Simulation summary

Task: estimate the PBE result for TiBe (Imma, #74).
Answer: heat of formation -0.1 eV atom⁻¹